Zr₂YTe₃ (Imm2)
functional: r2SCAN+rVV10
ΔHf: -1.21 eV per atom

MgBaTe₂ (100) surface (Pnma)
functional: r2SCAN+rVV10
specific surface energy: 0.59 J m⁻²

SnSc₂Au₂S₄ (Cm)
functional: r2SCAN+rVV10
net magnetization: 0.00 μB/atom

TiNi₂S₄ (Cm)
functional: DFT-r2SCAN
calculated minimum direct band gap: 0.48 eV

Ti₂ZrC (P6₃/mmc)
functional: DFT-r2SCAN
average volume per atom: 15.7 Å^3/atom

Pd₂NiCa (P4/mmm)
functional: DFT-PBEsol
ρ: 8.27 g/cm³
energy relative to the most stable decomposition products: 272 meV per atom
density of states at the Fermi level: 0.99 per eV per atom

CoPt3 (P63/mmc)
functional: DFT-r2SCAN
ΔHf: -0.05 eV per atom

Cu3GeSi2O9 (Pmma)
functional: r2SCAN+U
ΔHf: -1.93 eV per atom